RPBE predicts that a regular Ge-Ge bond near the interface of GeO2 on Ge(001) (model 2) (0.0 Å into the Ge from interface 1, total charge 0, reaction: Ge-Ge + H2 → Ge-H + H-Ge) (remark: one path at one site in one model; not checked against measurements) has a forward barrier of 1.98 eV, a reverse barrier of 1.43 eV and a reaction energy (final less initial state) of 0.55 eV.
HSE06 predicts that DB_N (Si–N–Si site) in the vicinity of the SiO2-on-Si3N4 interface (2.8 Å into the amorphous Si3N4 from interface 2, total charge 0, reaction: N-H → bare N + H on a nearby anion) (remark: one path at one site in one model; not checked against measurements) has a forward barrier of 1.58 eV, a reverse barrier of 0.09 eV and a reaction energy (final less initial state) of 1.49 eV.
r2SCAN gives a Si dangling bond backed by C_2O in the interface region of SiO2 on the 3C-SiC(001) substrate (0.8 Å into the 3C-SiC from interface 1, total charge 0, reaction: Si• + H2 → Si-H + H) (remark: one path at one site in one model; the reactants have a lower arrangement; the same calculation in HSE06 missed its lab check) a forward barrier of 0.71 eV.
HSE06 gives an N dangling bond back-bonded to two Si atoms near the nitrided SiO2/Si0.75Ge0.25(110) interface, with the Si0.75Ge0.25 strained to Si (0.3 Å into the amorphous SiO2 from interface 2, total charge 0, reaction: N-H + H′2 → N-H′ + HH′) (remark: one path at one site in one model; this method missed its lab check) a forward barrier of 3.19 eV, a reverse barrier of 3.19 eV and a reaction energy (final less initial state) of 0.00 eV.
HSE06 predicts that an O vacancy near the SiO2/Si0.5Ge0.5(001) interface, with Si0.5Ge0.5 strained to Si (5.7 Å into the amorphous SiO2 from interface 1, total charge 0, reaction: Si-Si + a free H atom → Si• + H-Si, or a bridge of H) (remark: one path at one site in one model; not checked against measurements) has a forward barrier of 0.04 eV, a reverse barrier of 1.75 eV and a reaction energy (final less initial state) of -1.71 eV.
HISS gives oxygen vacancy near the SiO2/Si(001) interface (5.9 Å into the amorphous SiO2 from interface 1, total charge 0, reaction: Si-Si + HCl → Si-Cl + H-Si) (remark: one path at one site in one model; an end point may not be fully relaxed; may include a change elsewhere in the stack; not checked against measurements) a forward barrier of 2.12 eV, a reverse barrier of 1.70 eV and a reaction energy (final less initial state) of 0.42 eV.
HISS gives an O vacancy near the interface of orthorhombic HfO2(100) on amorphous SiO2 (5.0 Å into the amorphous SiO2 from interface 1, total charge 0, reaction: Si-Si + H2 → Si-H + H-Si) (remark: one path at one site in one model; may include a change elsewhere in the stack; not checked against measurements) a forward barrier of 2.24 eV, a reverse barrier of 3.02 eV and a reaction energy (final less initial state) of -0.78 eV.
HSE06 predicts that an O vacancy near the interface of Al-doped HfO2/SiO2 on Si(001) (2.3 Å into the amorphous SiO2 from interface 2, the first interface of SiO2 with HfO2, total charge 0, reaction: Si-Si + H2 → Si-H + H-Si) (remark: one path at one site in one model; an end point may not be fully relaxed; the path dips below its start; not checked against measurements) has a forward barrier of 1.86 eV and a reaction energy (final less initial state) of -0.91 eV.
HISS gives an O dangling bond (backed by one Al and one H) near the interface of amorphous Al2O3 on monolayer WSe2 (0.9 Å into the amorphous Al2O3 from interface 2, total charge 0, reaction: O-H → bare O + H on a nearby anion) (remark: one path at one site in one model; not checked against measurements) a forward barrier of 0.96 eV, a reverse barrier of 0.20 eV and a reaction energy (final less initial state) of 0.76 eV.
r2SCAN predicts that a Ge dangling-bond centre with two Ge and one Si neighbours near the interface of SiO2 and relaxed Si0.25Ge0.75(001) (0.5 Å into the Si0.25Ge0.75 from interface 2, total charge -1, reaction: Ge-H + H in a bond of the channel → bare Ge + H2) (remark: one path at one site in one model; the bonds that change differ from those named; the same calculation in HSE06 missed its lab check) has a forward barrier of 1.02 eV.
RPBE gives an unsaturated bond on a Ga atom bonded to three N atoms, close to the interface of HfO2 on GaN(0001) (0.7 Å into the GaN from interface 1, the Ga face, (0001), of GaN against HfO2, total charge 0, reaction: Ga• + HF → Ga-F + H) (remark: one path at one site in one model; the released atom ends up bonded, not free; not checked against measurements) a forward barrier of 0.78 eV.
RPBE predicts that an intact Al–Sn bond near the interface of amorphous Al2O3 on a SnO(001) substrate (0.7 Å into the SnO from interface 1, total charge 0, reaction: Al-Sn + HF → Al-F + H-Sn) (remark: one path at one site in one model; may include a change elsewhere in the stack; more than one step, with one saddle converged; not checked against measurements) has a forward barrier of 2.20 eV.
HSE06 gives a Si dangling bond (backed by one Ge, one O and one Si) near the interface of HfO2/SiO2 on Si0.5Ge0.5(001) strained to Si (0.4 Å into the Si0.5Ge0.5 from interface 4, the lower (001) face of Si0.5Ge0.5 against SiO2, total charge 0, reaction: Si-H + HF → Si-F + H2) (remark: one path at one site in one model; an end point may not be fully relaxed; not checked against measurements) a forward barrier of 1.69 eV, a reverse barrier of 2.59 eV and a reaction energy (final less initial state) of -0.90 eV.
RPBE predicts that V_O defect in the interface region of Al2O3 on Al0.25Ga0.75N(0001) (4.8 Å into the amorphous Al2O3 from interface 1, the Ga face, (0001), of Al0.25Ga0.75N against Al2O3, total charge 0, reaction: the O vacancy + H2 → 2 H on its cations) (remark: one path at one site in one model; not checked against measurements) has a forward barrier of 0.79 eV.
HISS predicts that an unsaturated bond on a Ga atom bonded to three As atoms, close to the interface of HfO2 on GaAs(110) (1.0 Å into the GaAs from interface 2, the lower (110) face of GaAs against HfO2, total charge 0, reaction: Ga• + H2O → Ga-OH + H) (remark: one path at one site in one model; the dangling bond's spin starts on another atom; the released atom ends up bonded, not free; the reactants have a lower arrangement; not checked against measurements) has a forward barrier of 0.61 eV and a reaction energy (final less initial state) of -0.52 eV.
HSE06 predicts that an O vacancy near the interface of amorphous SiO2 on β-Ga2O3(-201) (1.0 Å into the β-Ga2O3 from interface 1, total charge +2, reaction: H in the O vacancy + H on a nearby anion → the vacancy + H2) (remark: one path at one site in one model; not checked against measurements) has a forward barrier of 2.45 eV, a reverse barrier of 0.10 eV and a reaction energy (final less initial state) of 2.35 eV.